First-principles data

| Compound | Space group | Functional | Result |
|---|---|---|---|
| Mn3PtSb2 | I-42d, No. 122 | r2SCAN meta-GGA | net magnetization 0.84 μB per atom |
| CoPd5Si2 (10-1) surface | P21/m, No. 11 | r2SCAN meta-GGA | surface energy γ 1.61 J/m2 |
| FrNdMgPo3 | Cmcm, No. 63 | r²SCAN+rVV10 | atomic volume 41.5 Å3/atom |
| La2Co2S5 | Cmc21, No. 36 | HSE06+D3 | calculated minimum vertical gap between the valence and conduction bands 2.03 eV; volumetric mass density 5.18 g cm⁻³ |